Computed values

With r²SCAN on HSE06 geometries, we obtain for a substitutional As impurity at the N site (As_N) in beta-Si3N4 (charge -1, spin 1/2, on the N site with 3 Si at a mean 1.74 Å, about C1 symmetry, nucleus: Si with 3 N at 1.75 to 1.77 Å, 1 As at 2.25 Å and 1 Si at 2.44 Å, with the most spin) (remark: this charge is never the stable one; the isotropic part lacks core polarization) a Fermi-contact hyperfine coupling a for silicon-29 of -309 MHz and a ²⁹Si anisotropic hyperfine parameter b (with A∥ = a + 2b) of -35.1 MHz.
Calculations on Pd on a lattice site (Pd_Si) in Si (charge +1, spin 1/2, about C3v symmetry, nucleus: Si with 4 Si at 2.35 to 2.37 Å, 7.83 Å from the atom with the most spin, mean of 3 alike) with PBEsol on HSE06 geometries (remark: the isotropic part lacks core polarization) yield a Fermi-contact hyperfine coupling a for silicon-29 of -7.70 MHz and a ²⁹Si anisotropic hyperfine parameter b (with A∥ = a + 2b) of -1.70 MHz.
With r²SCAN on HSE06 geometries, we obtain for a pair made of a substitutional Ge impurity at the Si site and a substitutional As impurity at the Si site (Ge_Si–As_Si) in alpha-quartz SiO2 [P3221] (charge 0, spin 1/2, about C1 symmetry, nucleus: Si with 4 O at 1.61 to 1.62 Å, 3.18 Å from the atom with the most spin) (remark: this charge is never the stable one; the isotropic part lacks core polarization) a Fermi-contact hyperfine coupling a for silicon-29 of -21.5 MHz and a ²⁹Si anisotropic hyperfine parameter b (with A∥ = a + 2b) of -1.39 MHz.
With r²SCAN on HSE06 geometries, we obtain for a substitutional B impurity at the Si site (B_Si) in beta-SiC (3C polytype, charge 0, spin 1/2, about C3v symmetry, nucleus: Si with 4 C at 1.89 Å, 3.47 Å from the atom with the most spin, mean of 3 alike) (remark: the isotropic part lacks core polarization) a Fermi-contact hyperfine coupling a for silicon-29 of 3.50 MHz and a ²⁹Si anisotropic hyperfine parameter b (with A∥ = a + 2b) of -0.35 MHz.